According to WC, As₂S₂Te (#109) has a calculated smallest direct gap of 0.824 eV.